PET-OMat-S (machine-learned potential) run on C2MgSb2 [P-3m1] (remark: without LO-TO splitting) finished: highest-frequency Γ mode without LO–TO splitting = 610 cm^-1
PET-OMat-S (machine-learned potential) run on Cu4GeS6Sn [Cm], +1% biaxial strain in the (100) plane (remark: without LO-TO splitting) finished: highest-frequency Γ mode without LO–TO splitting = 345 cm^-1
DFT (LDA) run on γ-iron disilicide, -0.5% biaxial strain in the (111) plane (remark: without LO-TO splitting) finished: highest-frequency Γ mode without LO–TO splitting = 334 cm^-1
r2SCAN+rVV10 run on Ge2LaRu2Zn [P4mm], on the lattice of MgLaRu2Ge2 finished: density of states N(E) averaged over approximately EF ± 0.2 eV = 0.369 states/eV per atom
r2SCAN+D3(BJ) run on Se7TaTeW3 [P3m1] (remark: without LO-TO splitting) finished: highest-frequency Γ mode without LO–TO splitting = 301 cm^-1
DFT-r2SCAN run on V6Ga2C [Immm] finished: heat of formation = -0.3 eV per atom
WC run on Ag2Ca3Cu [Cmmm] finished: calculated energy band gap = 0.0 eV
r2SCAN+rVV10 run on In4SnTe7 [P-3m1], on the lattice of SnSb4Te7 finished: average distance from each atom to its closest neighbor = 2.967 Å, average distance from the In site to its 6 nearest neighbors = 3.042 Å